Simulation summary

When zirconium trialuminide [Pmmn, #59] is calculated with r2SCAN, the average Bader volume of Zr is 16.5 Å^3 and the average Bader volume of Al is 17.6 Å^3.
When La2Pt3CuSi4 [P-4m2] is calculated with r2SCAN, the average Bader volume of La is 20.1 Å^3, the average Bader volume of Pt is 23.9 Å^3, the average Bader volume of Cu is 14.4 Å^3 and the average Bader volume of Si is 13.6 Å^3.
When FeNi6Cu [P4/mmm] is calculated with r2SCAN, the average Bader volume of Fe is 9.9 Å^3, the average Bader volume of Ni is 10.9 Å^3 and the average Bader volume of Cu is 10.6 Å^3.
When Y₃RhPt₂AlSn₂ [Amm2, #38] is calculated with r2SCAN, the average Bader volume of Y is 14.9 Å^3, the average Bader volume of Rh is 25.0 Å^3, the average Bader volume of Pt is 29.5 Å^3, the average Bader volume of Al is 11.2 Å^3 and the average Bader volume of Sn is 23.6 Å^3.